BaCuSn2 (R-3m); HSE06 hybrid DFT; V/N 28.3 Å³ per atom
AgZn2Zr (F-43m); HISS; C44 54.89 GPa; Poisson's ratio (Hill) 0.360; longitudinal wave speed c_L in a polycrystal 4.424 km s⁻¹; polycrystalline transverse sound velocity 2.071 km s⁻¹; Debye characteristic temperature from elastic data 269.9 K
Br2CsIn (R-3m), (0001) plane strained biaxially by +2.25%; LAK; ΔE vs. the undeformed cell 2.070 meV/atom; half-trace of the in-plane stress tensor (compression negative) 0.328 GPa
CdMg3O4 (Cmmm); HSE06 hybrid DFT; calculated VBM–CBM gap 3.97 eV